amorphous (ZnO)0.742(WO3)0.183(Ga2O3)0.075
functional: r2SCAN+rVV10
remark: a learned potential made the glass
minimum thermal conductivity at 300 K (Cahill-Pohl model): 0.81 W m⁻¹ K⁻¹
κ_min (Cahill-Pohl, high-T limit): 0.88 W m⁻¹ K⁻¹
longitudinal acoustic velocity: 4.31 km s⁻¹
transverse sound velocity vt: 2.14 km s⁻¹

amorphous Si40N40O20 (at.%), point defect Re_Si, site-to-site average
functional: r2SCAN meta-GGA
remark: the same calculation in HSE06 failed its lab check in oxides; a learned potential made the glass
(2+/+) defect level above the top of the valence band: -0.28 eV
(+/0) defect level above the top of the valence band: 0.78 eV
(0/−) defect level above the top of the valence band: 2.03 eV